Calculated properties

harmonic transition-state theory on r²SCAN+rVV10//rev-vdW-DF2 run on surface reaction CHCHC_ads → CHC_ads + CH_ads over Ir(100) (remark: the same calculation in rev-vdW-DF2 missed its lab check on barriers) finished: log10 of the forward rate constant in s⁻¹ (200 °C) = 3.4, log10 of the forward rate constant in s⁻¹ (300 °C) = 5.1, log10 of the forward rate constant in s⁻¹ (400 °C) = 6.3, log10 of the backward rate constant in s⁻¹ (300 °C, per site at unit coverages) = -3.9
harmonic transition-state theory on r²SCAN+rVV10//rev-vdW-DF2 run on CC(O)O(a) → CO2(a) + C(a) on the rhodium (100) surface (remark: the same calculation in rev-vdW-DF2 missed its lab check on barriers) finished: log10 of the forward rate constant in s⁻¹ (200 °C) = 10.0, log10 of the forward rate constant in s⁻¹ (300 °C) = 10.7, log10 of the forward rate constant in s⁻¹ (400 °C) = 11.1, log10 of the backward rate constant in s⁻¹ (300 °C, per site at unit coverages) = 0.3
harmonic transition-state theory on r²SCAN+rVV10//rev-vdW-DF2 run on the reaction MoH2Cp2* + H* → MoH2(Cp)* + CpH* on Mo(321) (remark: the same calculation in rev-vdW-DF2 missed its lab check on barriers; an adsorbate's ring lies on the surface, and has nearly left its metal; only an estimate, as no saddle converged) finished: log10 of the forward rate constant in s⁻¹ (200 °C, per site at unit coverages) = -6.6, log10 of the forward rate constant in s⁻¹ (300 °C, per site at unit coverages) = -3.3, log10 of the forward rate constant in s⁻¹ (400 °C, per site at unit coverages) = -1.0
harmonic transition-state theory on optB88-vdW//rev-vdW-DF2 run on the reaction SiH2OC(CH3)(CHC(CH3)(O))* → acac* + SiH2* on Ru(10-11), acac: acetylacetonate (remark: the same calculation in rev-vdW-DF2 missed its lab check on barriers; the barrier may be too low, as DFT didn't follow the whole path) finished: log10 of the forward rate constant in s⁻¹ (200 °C) = 12.1, log10 of the forward rate constant in s⁻¹ (300 °C) = 12.3, log10 of the forward rate constant in s⁻¹ (400 °C) = 12.5
harmonic transition-state theory on rev-vdW-DF2 run on CH3CCHC(CH3)O* → CH3CCHCCH3* + O* on Al/Cu-terminated θ-CuAl2(101) (remark: this method missed its lab check on barriers; the surface itself rearranges) finished: log10 of the forward rate constant in s⁻¹ (200 °C) = 7.6, log10 of the forward rate constant in s⁻¹ (300 °C) = 8.7, log10 of the forward rate constant in s⁻¹ (400 °C) = 9.5, log10 of the backward rate constant in s⁻¹ (300 °C, per site at unit coverages) = -1.0
harmonic transition-state theory on rev-vdW-DF2 run on reaction Al(CH3)2Cl* → Al(CH3)2* + Cl* on Al/Ni-terminated NiAl(110) precovered with 3.7 (Cp) per nm², surface cell area 1.64 nm² (remark: this method missed its lab check on clean surfaces' barriers; only an estimate, as no saddle converged; may be too fast, as any rise to the separated fragments isn't counted) finished: log10 of the forward rate constant in s⁻¹ (200 °C) = 0.5, log10 of the forward rate constant in s⁻¹ (300 °C) = 2.6, log10 of the forward rate constant in s⁻¹ (400 °C) = 4.1, log10 of the reaction probability per collision from the gas (300 °C, if the layer doesn't block it) = -9.1
harmonic transition-state theory on r²SCAN+rVV10//rev-vdW-DF2 run on reaction Ru(acac)2(CO)2* → Ru(CH3C(O)CC(CH3)O)(acac)(CO)2* + H* on Al-terminated RuAl(100) precovered with 2.5 CH3 per nm², 1.61 nm² cell, acac: acetylacetonate (remark: the same calculation in rev-vdW-DF2 missed its lab check on clean surfaces' barriers; the barrier may be far too high, as the path may not begin at the reactant's lowest pose; may be too fast, as any rise to the separated fragments isn't counted) finished: log10 of the forward rate constant in s⁻¹ (200 °C) = -1.2, log10 of the forward rate constant in s⁻¹ (300 °C) = 1.2, log10 of the forward rate constant in s⁻¹ (400 °C) = 3.0
harmonic transition-state theory on r²SCAN+rVV10//rev-vdW-DF2 run on the reaction Co(tmeda)* → Co(CH3N(CH2)CH2CH2N(CH3)CH3)* + H* on Co/Si-terminated CoSi2(110), tmeda: tetramethylethylenediamine (remark: the same calculation in rev-vdW-DF2 missed its lab check on barriers) finished: log10 of the forward rate constant in s⁻¹ (200 °C) = 2.9, log10 of the forward rate constant in s⁻¹ (300 °C) = 4.9, log10 of the forward rate constant in s⁻¹ (400 °C) = 6.3, log10 of the backward rate constant in s⁻¹ (300 °C, per site at unit coverages) = 2.2
harmonic transition-state theory on RPBE//rev-vdW-DF2 run on the reaction NiCl2* + Si* → NiCl* + SiCl* on Ni/Si-terminated NiSi(111) precovered with 2.6 Si per nm², 1.16 nm² cell (remark: it may split as it lands; may be too fast, as any rise to the separated fragments isn't counted) finished: log10 of the forward rate constant in s⁻¹ (200 °C, per site at unit coverages) = 8.0, log10 of the forward rate constant in s⁻¹ (300 °C, per site at unit coverages) = 8.8, log10 of the forward rate constant in s⁻¹ (400 °C, per site at unit coverages) = 9.3
harmonic transition-state theory on RPBE//rev-vdW-DF2 run on reaction Pt(CH2CHCH2)2* → Pt(CH2CHCH2)* + CH2CHCH2* on Si-terminated PtSi(011) (axes b < a < c) precovered with 17.7 Pt per nm², surface cell area 1.58 nm² (remark: the surface itself rearranges; may be too fast, as any rise to the separated fragments isn't counted) finished: log10 of the forward rate constant in s⁻¹ (200 °C) = 11.7, log10 of the forward rate constant in s⁻¹ (300 °C) = 11.8, log10 of the forward rate constant in s⁻¹ (400 °C) = 12.0, log10 of the reaction probability per collision from the gas (300 °C) = 0.0